Simulation summary

We ran DFT-r2SCAN on Li2BiSbS4 in No. 51 and found that its cell length a is 5.556 Å, its unit-cell edge length b is 5.352 Å, its length of lattice vector c is 11.15 Å, its mass per unit volume is 4.736 g/cm^3 and its ⟨dNN⟩ is 2.674 Å.
When PrCr2Sb in No. 141 is calculated with DFT-PBE, the cell length a is 4.814 Å and the length of lattice vector c is 31.34 Å.
When H2CdO2 in No. 164 is calculated with PBE+D3(BJ), the cell length a is 3.553 Å, the length of lattice vector c is 4.583 Å, the mass per unit volume is 4.853 g/cm^3, the ⟨dNN⟩ is 1.247 Å and the min. NN distance for Cd is 2.331 Å. As measured, it has a = 3.475, c = 4.67 Å and a density of 4.79 g/cm³ (given as specific gravity).
We ran DFT-r2SCAN on ZrTa2NbN4 in No. 65 (at 3 GPa) and found that its cell length a is 6.249 Å, its unit-cell edge length b is 8.857 Å, its length of lattice vector c is 3.148 Å, its mass per unit volume is 11.47 g/cm^3, its ⟨dNN⟩ is 2.209 Å and its shortest N nearest-neighbour distance is 2.201 Å.
We ran DFT-PBE on TiVO4 in No. 47 (-1% biaxial strain in the (001) plane) and found that its cell length a is 2.881 Å, its unit-cell edge length b is 6.469 Å, its length of lattice vector c is 6.567 Å, its mass per unit volume is 4.418 g/cm^3, its ⟨dNN⟩ is 1.930 Å and its shortest Ti nearest-neighbour distance is 1.921 Å.
When BiTeCl in No. 186 is calculated with PBE+D3(BJ), the cell length a is 4.245 Å, the length of lattice vector c is 12.46 Å, the mass per unit volume is 6.357 g/cm^3, the ⟨dNN⟩ is 2.990 Å, the shortest Bi nearest-neighbour distance is 2.976 Å and the maximum distance from Bi to its first-shell neighbors is 3.019 Å. In experiments on it, a = 4.241 Å.
When BiSb5Te6 in No. 156 is calculated with PBE+D3(BJ), the cell length a is 4.316 Å, the length of lattice vector c is 23.42 Å, the mass per unit volume is 6.958 g/cm^3, the ⟨dNN⟩ is 3.033 Å, the shortest Te nearest-neighbour distance is 3.010 Å and the maximum distance from Te to its first-shell neighbors is 3.385 Å.
We ran PBE+D3(BJ) on Sb4S3Se3 in Pmc21 and found that its cell length a is 3.915 Å, its unit-cell edge length b is 11.12 Å, its length of lattice vector c is 11.33 Å, its mass per unit volume is 5.525 g/cm^3, its ⟨dNN⟩ is 2.622 Å and its shortest S nearest-neighbour distance is 2.582 Å.